Computed values

compound & symmetry & system & theory & vacuum work function [eV] \\
\hline
Sc$_2$SeS & P6$_3$/mmc & (11$\bar{2}$0) face, 9.2 Å thick film & GGA-PBEsol & 3.07 \\